At the GGA-PBEsol level, ZnNbTi2 in I4/mmm shows a K0 of 136 GPa. According to GGA-PBEsol, ordered Cd0.75Zn0.25O in P-43m (-0.5% isotropic strain within the (110) plane) (remark: without LO-TO splitting) has a highest-frequency Γ mode without LO–TO splitting of 495 cm⁻¹. According to PET-OMat-S (machine-learned potential), AgTiZr in I4mm (+1% [100] uniaxial strain) has a minimum optical phonon frequency ω_min at the Γ point (imaginary modes negative) of 115.0 cm⁻¹. At the r²SCAN level, CaS2 in Immm shows a hole conductivity effective mass (directional harmonic mean) of 0.513 m0. According to PBEsol+SOC, hexagonal Gd2O3 in P-3m1 (-3.6% isotropic strain within the (10-10) plane) has a largest atomic spin magnetic moment of 6.734 Bohr magnetons and a maximum absolute local orbital moment of 0.016 Bohr magnetons. According to GW (G0W0@r2SCAN), BeGeAs2 in I-42d has a calculated minimum direct energy gap of 1.758 eV. At the HSE12 level, Zr3SiS in Cmcm shows a volume per atom of 19.1 Å3/atom. According to HSE, delafossite AlCuO2 in R-3m (+2% isotropic strain within the (10-10) plane) has a calculated VBM–CBM gap of 3.22 eV.